First-principles data

B3LYP-D4/C-PCM with no outer waters predicts that [Sr(HSO4)(H2O)7]+ in water (square antiprismatic, singlet, ligand bound by 1 sulfuryl O, protonated at sulfuryl O; ligand, in any protonation state: sulfate) has a r(Sr–O_sulfuryl) of 2.602 angstrom, a shortest Sr–O(aqua) bond length of 2.600 angstrom and a d_max(Sr–OH2) of 2.719 angstrom.